DFT results

Formula, Space group, System, Theory, Remark, Result
bare (101̄0) face of hexagonal wurtzite ZnO, -, "top Zn atom (originally bonded to 3 O) carrying 2 Cl and 2 N2H4 (the surface has 2 H on its O atoms), 1.34 nm² surface cell", r2SCAN+rVV10, a state may be metastable, Bader charge of the Zn atom 1.24 e; total Bader charge of the ligands -1.07 e; outward displacement of the Zn atom 1.99 Å; length of the Zn atom's shortest bond to the surface 1.93 Å; number of the Zn atom's remaining bonds to the surface 1
ZnF₂(110) with a single ZnF₂ unit added, -, "added Zn atom (originally bonded to 5 F) carrying 1 CH3 (the surface has 1 F fewer), 1.65 nm² surface cell", r2SCAN+rVV10, -, Bader charge of the Zn atom 1.09 e; total Bader charge of the ligands -0.29 e; outward displacement of the Zn atom 1.00 Å; length of the Zn atom's shortest bond to the surface 1.87 Å; number of the Zn atom's remaining bonds to the surface 2
bixbyite In₂O₃, "Ia3̄, no. 206", "substitutional zinc on the indium site, Wyckoff position 24d, coordinated by 6 O at an average distance of 2.19 Å", r2SCAN meta-GGA, -, Bader charge of the Zn atom (defect charge +2) 1.43 e; Bader charge of the Zn atom (defect charge +1) 1.38 e; Bader charge of the Zn atom (defect charge 0) 1.44 e; Bader charge of the Zn atom (defect charge -1) 1.36 e
c-BN, -, zinc interstitial, r2SCAN meta-GGA, "the guest may have taken a host atom's site; may be far off, from a poor partition", Bader charge of the Zn atom (defect charge 0) 1.13 e; Bader charge of the Zn atom (defect charge -1) 1.15 e; Bader charge of the Zn atom (defect charge -2) 1.13 e
(100) crystal face of the δ form of ZnCl₂, -, "top Zn atom (originally bonded to 4 Cl) carrying 2 NMe2 (the surface has 2 Cl fewer), 1.82 nm² surface cell", r2SCAN+rVV10, -, Bader charge of the Zn atom 1.16 e; total Bader charge of the ligands -0.93 e; outward displacement of the Zn atom 0.23 Å; length of the Zn atom's shortest bond to the surface 2.32 Å; number of the Zn atom's remaining bonds to the surface 2
rutile TiO2, P42/mnm, Zn on Ti's site, r2SCAN meta-GGA, this charge state isn't settled, Bader charge of the Zn atom (defect charge +1) 1.45 e; Bader charge of the Zn atom (defect charge -2) 1.44 e
AlSb, -, zinc interstitial, r2SCAN+rVV10, -, Bader charge of the Zn atom (defect charge +2) 0.22 e; Bader charge of the Zn atom (defect charge +1) 0.10 e; Bader charge of the Zn atom (defect charge 0) -0.26 e
Si₂ON₂, "Cmc2₁, no. 36", zinc interstitial, r2SCAN meta-GGA, -, Bader charge of the Zn atom (defect charge +2) 1.29 e; Bader charge of the Zn atom (defect charge +1) 0.71 e; Bader charge of the Zn atom (defect charge 0) 0.10 e; Bader charge of the Zn atom (defect charge -2) 0.14 e
InAs, -, substitutional zinc on the indium site, r2SCAN+rVV10, -, Bader charge of the Zn atom (defect charge -1) 0.60 e
2H-WSe₂, -, substitutional zinc on the tungsten site, r2SCAN+rVV10, -, Bader charge of the Zn atom (defect charge +1) 0.79 e
YAG (Y3Al5O12), Ia-3d, Zn on Y's site, r2SCAN meta-GGA, -, Bader charge of the Zn atom (defect charge -1) 1.37 e
alpha-quartz GeO₂, "P3₁21, no. 152", substitutional zinc on the germanium site, r2SCAN meta-GGA, this charge state isn't settled, Bader charge of the Zn atom (defect charge +4) 1.40 e; Bader charge of the Zn atom (defect charge +3) 1.36 e; Bader charge of the Zn atom (defect charge +2) 1.35 e; Bader charge of the Zn atom (defect charge 0) 1.51 e
GaP, -, zinc interstitial, r2SCAN meta-GGA, the guest may have taken a host atom's site; this charge state isn't settled, Bader charge of the Zn atom (defect charge 0) 0.61 e
bromellite (BeO), -, zinc interstitial, r2SCAN meta-GGA, "the guest may have taken a host atom's site; may be far off, from a poor partition", Bader charge of the Zn atom (defect charge +2) 1.29 e; Bader charge of the Zn atom (defect charge +1) 0.97 e
adsorbate-free AlN(101̄0), -, "reaction Zn (adatom) + Al (top layer) → Zn (top layer) + Al (adatom) (incorporation of an adatom), 1.23 nm² surface cell", r2SCAN+rVV10, -, Bader charge of the Zn atom (as an adatom) -0.03 e; Bader charge of the Zn atom (in the top layer) 1.08 e
InSb, -, substitutional zinc on the indium site, r2SCAN+rVV10, -, Bader charge of the Zn atom (defect charge -1) 0.36 e
GaSb, -, substitutional zinc on the gallium site, r2SCAN+rVV10, -, Bader charge of the Zn atom (defect charge -1) 0.30 e
3C-SiC, -, substitutional zinc on the carbon site, r2SCAN meta-GGA, -, Bader charge of the Zn atom (defect charge +4) 0.22 e; Bader charge of the Zn atom (defect charge +3) -0.26 e
zincblende BP, -, substitutional zinc on the boron site, r2SCAN meta-GGA, this charge state isn't settled, Bader charge of the Zn atom (defect charge 0) 0.47 e
InAl₇N₈, "Cm, no. 8", "zinc interstitial, chemically ordered alloy", r2SCAN meta-GGA, this charge state isn't settled, Bader charge of the Zn atom (defect charge +2) 0.96 e; Bader charge of the Zn atom (defect charge 0) -0.17 e
A-La₂O₃, -, substitutional zinc on the lanthanum site, r2SCAN meta-GGA, this charge state isn't settled, Bader charge of the Zn atom (defect charge +2) 1.30 e